Computed values

Crystal; Space group; Case; Theory; Remark; Result
beta-GaSe; P63/mmc; -; r2SCAN+rVV10; -; "average linear coefficient of thermal expansion (CTE) at 1000 K 10.2 ×10⁻⁶ K⁻¹; average linear coefficient of thermal expansion (CTE) at 1300 K 10.2 ×10⁻⁶ K⁻¹"
P2Sr4Te; Fd-3m; -; r2SCAN+rVV10; without LO-TO splitting; highest Γ-point phonon frequency 279 1/cm
As2F2OSr2Ti2; I4/mmm; -; r2SCAN; -; "Ti–O nearest-neighbor distance 2.02 Å; Sr–F nearest-neighbor distance 2.47 Å; Ti–As nearest-neighbor distance 2.70 Å"
potassium neodymium copper sulfide (KNd2CuS4); Cmcm; temperature: 600 K; r2SCAN; -; "median MFP of heat-carrying phonons 13 nm; median phonon group velocity (heat-carrying modes) 2.2 km s⁻¹; thermal-conductivity-weighted median phonon lifetime 5.4 ps"
AgIn2O6Sb; R3; -; r2SCAN; -; "electron–LO-phonon coupling constant α_e 0.922; conduction-band polaron binding energy 53 meV; electron-polaron mass m_pol 0.24 m_0; Frohlich coupling strength for holes 5.61; mean LO phonon frequency ω_LO 57 meV"
calcium molybdenum nitride (Ca3MoN3); Cmcm; -; r2SCAN; -; "RMS atomic displacement (N, a axis, 298 K) 0.080 Å; u_rms(N) along b at 298 K 0.087 Å; √⟨u_c²⟩ of N at 298 K 0.090 Å"
AgCu2PSe4; I-42m; -; r2SCAN; without LO-TO splitting; highest Γ-point phonon frequency 365 1/cm
cesium manganese telluride (Cs2Mn3Te4); Ibam; -; r2SCAN+rVV10 and HSE06; -; "wavenumber ν̃ of the most intense IR line 180 1/cm; absolute infrared intensity of the most intense band 277 km/mol; total IR intensity 766 km/mol; largest ω_LO among the polar modes 219 1/cm"